| crystal | symmetry | case | theory | N(E) within ~0.4 eV of EF [states/eV per atom] |
|---|---|---|---|---|
| L12 TiAl3 | Pm-3m | Zn substituting for Al, 1 in 24 | HSEsol | 0.416 |